Simulation summary

| crystal | symmetry | system | theory | remark | magnetic moment [μ_B/atom] |
|---|---|---|---|---|---|
| Co2AlSi | P21 | - | r²SCAN | - | 0.26 |
| SrCoAsO6 | P312 | (11-20) surface, 7.3 Å film | HSE06 | - | 0.22 |
| WCo3 | Pmmn | (100)-oriented surface, 4.0 Å thin film | PBEsol | - | 0.63 |
| VIr2 | I41/amd | (001)-oriented surface, 11.5 Å thin film | v2-sregTM | - | 0.11 |
| NpOs2Si2 | I4/mmm | - | HISS | - | 0.77 |
| CuHgO2 | C2/m | (010) surface, 9.0 Å film | PBEsol | - | 0.08 |
| UCrO4 | P21/c | - | MS-PBEl | - | 0.67 |
| PtZn3 | - | (100)-oriented film, t ≈ 8 Å, outermost Pt atoms replaced with Co | PBEsol | doubtful | 0.11 |
| La2CoRhO6 | R-3 | - | HSE06 | - | 0.40 |
| TlFeBr3 | Pnma | - | HISS | - | 0.80 |
| Ta2VO6 | P-31m | (11-20)-oriented surface, 7.7 Å thin film | PBEsol+SOC | - | 0.26 |
| Co4Pd3 | Immm | (100)-oriented surface, 6.5 Å thin film | PBEsol | - | 1.18 |
| MnAu3 | - | (0001) film, about 9 Å thick | PBEsol | not the ground state | 1.12 |
| Co5Ga4Ge | P4/mmm | (110)-oriented surface, 8.0 Å thin film | r²SCAN | doubtful | 0.10 |
| CrCoPt2 | P4/mmm | - | LDA (VWN) | doubtful | 0.29 |
| SrCoGe2 | R-3m | - | vdW-DF-cx | - | 0.09 |